Calculated properties

At the optB88-vdW//r²SCAN+rVV10 level, the reaction aniline → NHPh* + H* (by N-H scission) on bare Ru(0001) (1.01 nm² cell) (remark: r2SCAN+rVV10 missed its lab check on barriers) shows an activation energy from the adsorbed state of 0.94 eV and a ΔE_TS (vs. separated reactants) of -1.80 eV. At the r²SCAN level, an In atom (bonded to 5 O; to 6 O without the defect; 2.67 Å from the defect) at an O vacancy (charge +2; the missing O was bonded to 3 In and 1 Ga; nearest metals In at 2.2 Å, Ga at 2.2 Å, In at 2.4 Å, In at 2.7 Å and Zn at 3.0 Å) in amorphous In-Ga-Zn oxide (In:Ga:Zn = 4:1:1) (remark: not checked against measurements; a learned potential made the glass; includes a lasting rearrangement of the glass; without the cell's charged background, about 0.2 eV higher per unit of positive charge; with the core hole its sign may differ) shows an In 1s XPS binding energy shift (initial-state approximation) referenced to the mean of all In sites in the defect-free film of 0.09 eV and an In 1s binding energy shift without final-state effects, relative to the same atom in the absence of the defect of -0.10 eV. At the r²SCAN level, Inᵢ diffusion in hexagonal La₂O₃ [P-3m1] (path: the lowest for long-range travel within one plane, charge +1) (remark: a rival form or path lies close; not checked against measurements) shows a migration energy E_m at ΔV/V_0 = -1.5% (hydrostatic) of 1.016 eV, a migration energy E_m at ΔV/V_0 = +1.5% (hydrostatic) of 0.583 eV, an activation energy for migration under -2% biaxial strain in the (001) plane of 0.429 eV, an activation energy for migration under +2% biaxial strain in the (001) plane of 1.161 eV, a migration energy at -1% strain under uniaxial stress along [100], most favorable orientation of 0.689 eV and a migration energy at +1% strain under uniaxial stress along [100], most favorable orientation of 0.820 eV. At the HSE06 level, interstitial H near the Si₄O₅N₂/Si(001) interface (site in a-Si₄O₅N₂ at 1.9 Å from interface no. 2, bound to 1 N in the +1 state and to 1 Si in the -1 state) (remark: one site in one model; one charge is only metastable; this method missed its lab check; includes rebonding) shows an E − E_v of Si for the vertical 0 → +1 transition of 0.17 eV, a reorganization energy in the final charge state, q = 0 → +1 of 1.29 eV and a configuration-coordinate difference ΔQ between the +1 and 0 charge states of 8.6 amu^½ Å. At the HSE06 level, a native C interstitial in diamond (C) (charge-state-specific ground-state geometry) (remark: the spin is unsure) shows a V_rel (q = 0) of 10.5 Å^3, a biaxial strain coefficient of the defect formation energy ((001) plane, tensile positive), lowest value over all orientations, charge state 0 of -720 meV/%, a (dE_f/dε_∥)_max over orientations, (001) biaxial strain, tension positive, q = 0 of -185 meV/%, a rate of change of the formation energy with uniaxial-stress tensile strain along [110], q = 0, lowest value over orientations of -357 meV/% and a rate of change of the formation energy with uniaxial-stress tensile strain along [110], q = 0, highest value over orientations of -92 meV/%. According to rev-vdW-DF2//r²SCAN+rVV10, the reaction [C8H17O3P]H* + Ru(EtCp)2 → [C8H17O3P]Ru(EtCp)* + EtCpH (Ru(EtCp)2 = bis(ethylcyclopentadienyl)ruthenium) at a full inhibitor layer of octylphosphonic acid (bound by OctPO3H2 + OH* → PC8H18O3* + H2O; 0.7 per nm²) on methylated a-SiO₂ (SiOCH model) with 2.8 Si-CH₃ and 1.4 OH per nm² (slab cell with a surface area of 1.45 nm²) (remark: not checked against measurements; an unconfirmed saddle; one patch of a glass that a learned potential made; the slab may have a lower form) has a ΔE_TS (vs. separated reactants) of 1.19 eV and an activation energy from the adsorbed state of 2.02 eV. According to r²SCAN+rVV10, an N atom (in C6H18N3Si; bonded to 2 C and Si, and to Al of the surface; one of 2 alike) of reacted SiH(NMe2)3 (split into C6H18N3Si (on Al and Ni) and H (on Ni)) on clean NiAl(110) surface (at a coverage of 1.08/nm²) (remark: other products may be lower) has a min. N-C bond distance of 1.47 angstrom, a largest bond length d(N–C) of 1.48 angstrom, a N–Si bond length of 1.88 angstrom, an interatomic distance of the N-Al bond (adsorbate to substrate) of 2.14 angstrom and a height above the topmost non-hydrogen atom of the adsorbate-free surface of 2.3 angstrom. At the r²SCAN on r²SCAN+rVV10 geometries level, a C atom (bonded to 3 H and O) of intact adsorbed MeOH on clean monoclinic HfO₂(-111) surface (at a coverage of 0.76/nm²) shows a Bader effective charge of carbon in the ground state of 0.47 e, a Bader charge of C with the core hole (hole charge included) of -0.60 e and an adsorbate's uptake of Bader electrons in response to core ionisation (overstates the charge transfer) of 0.16.